Computed values

Calculations on Co3Mn4O14 (space group Cc) with r2SCAN+U yield an interlayer sliding barrier of 0.06 meV Å⁻² and an energy barrier for interlayer sliding at the more resistant gap if two exist of 0.06 meV Å⁻².